Q: What does M05-2X give for 2H-MoTe2 (space group P63/mmc)?
A: The calculated widest gap near the Fermi level is 3.250 eV and the calculated gap between filled and empty levels is 3.250 eV.
When it is measured, the band gap is 1.0 eV (2H, bulk, indirect).

Task: estimate the LAK result for Ge<sub>3</sub>Pb<sub>5</sub> (space group No. 42) (remark: doubtful: it includes the strain energy of another functional's geometry).
Answer: formation energy 0.20 eV/atom

Task: estimate the PBEsol result for zinc at the germanium position in Nb<sub>2</sub>BGe (space group No. 194) (site fraction 1/8).
Answer: density of states within about 0.4 eV of the Fermi level 0.437 states/eV per atom

Q: What does r²SCAN give for niobium at the titanium position (next to 8 Rh and 4 Ti) in Ti<sub>3</sub>IrRh<sub>2</sub> (space group No. 123) (site fraction 1/12)?
A: The lattice constant a is 2.939 Å, the lattice constant c is 10.32 Å, the mean distance from the doped site to its 12 nearest neighbours is 2.839 Å and the change in volume per atom is 0.698 %.

Task: estimate the r2SCAN+rVV10 result for ordered PtSe<sub>0.5</sub>S<sub>1.5</sub> (space group No. 164).
Answer: calculated band gap 0.49 eV

Q: What does r2SCAN+D3(BJ) give for a sheet of RhPoBr (space group C2/m) (2 layers)?
A: The calculated band gap is 1.00 eV.

Task: estimate the r²SCAN result for bromine at the sulfur position (3-fold site) in Hf<sub>5</sub>S<sub>8</sub> (space group No. 166) (site fraction 1/16).
Answer: density of states within about 0.4 eV of the Fermi level 0.323 states/eV per atom

Q: What does HISS give for the (110) surface plane of Y<sub>4</sub>CoAg (space group No. 15) (film thickness 13.5 Å)?
A: The calculated band gap is 0.00 eV.

Q: What does PBEsol give for the (110) surface plane of TaCu<sub>2</sub>Zn<sub>3</sub> (space group No. 123) (film thickness 8.0 Å)?
A: The surface energy is 1.81 J/m2.

Q: What does r2SCAN+rVV10 give for the (100) surface plane of SrZnOTe (space group No. 36) (film thickness 10.6 Å)?
A: The ionization energy is 5.04 eV.

Q: What does r2SCAN+SOC give for the (11-20) surface plane of HfTa<sub>2</sub>NbN<sub>4</sub> (space group No. 156) (film thickness 6.0 Å)?
A: The density of states within about 0.2 eV of the Fermi level is 0.485 states/eV per atom.

Task: estimate the HSE06 result for the (010) surface of Mg4La2PtAg (space group Amm2) (6.6 Å film) (remark: doubtful: it includes the strain energy of another functional's geometry).
Answer: surface energy 0.93 J/m2

Q: What does PBEsol give for a neutral gallium vacancy (site 4 of 4) in InGaPAs (space group No. 160) (48-site supercell) (remark: doubtful)?
A: The net spin moment of the cell is 0.346 μB and the largest spin moment on one atom is 0.046 μB.

Q: What does SCAN+rVV10 give for phosphorus at the nitrogen position in Ca<sub>2</sub>N (space group No. 166) (site fraction 1/16)?
A: The density of states within about 0.4 eV of the Fermi level is 0.289 states/eV per atom.

Task: estimate the PET-MAD-S 1.6 (machine-learned potential) result for iodine at the sulfur position (site 1 of 3) in TiPt<sub>4</sub>S<sub>3</sub>Se<sub>7</sub> (space group No. 156) (site fraction 1/9) (remark: doubtful: it includes the strain energy of another functional's geometry).
Answer: substitution energy 0.57 eV

Task: estimate the r2SCAN+rVV10 result for a neutral Al vacancy (site 2 of 2) in GaAl3N4 (space group P-4m2) (32-atom cell, from the pure elements).
Answer: formation energy 9.06 eV